SrAgCu2Sb2 (P-3m1), (10-10) surface, 15.2 Å film by WC -> work function Φ 4.23 eV
Zr₄Mg₃(0001) slab (P6₃/m), film 7.5 angstroms in thickness by r²SCAN -> work function Φ 3.99 eV